W_Hf near the a-HfO₂/monolayer WSe₂ interface (distance to interface 1 = 2.7 Å, in a-HfO₂, O coordination number 7) was studied in HSE06+D3(BJ) (remark: one site in one model; this method missed its lab check), where its one third of the trace of the 183W hyperfine tensor A, atom with the most spin, charge state -1 equals -139.6 MHz. a near-interfacial H_i defect in the a-HfO₂/single-layer WS₂ heterostructure (0.4 Å deep on the ML WS₂ side of interface 1, +1 charge state bonded to 1 O, -1 charge state bonded to 1 Hf) was studied in HSE06+D3(BJ) (remark: one site in one model; this method missed its lab check), where its one third of the trace of the 183W hyperfine tensor A, atom with the most spin, charge state 0 equals 43.4 MHz.